[r2SCAN] ZrFeCo4 (space group F-43m): D(E) averaged from about 0.2 eV below to about 0.2 eV above EF = 0.760 states/eV per atom, spin polarization P close to the Fermi level = -47.36 %, largest on-site spin moment = 3.084 μB
[rev-vdW-DF2] ScTeCl (space group Pmmn): computed electronic band gap = 0.31 eV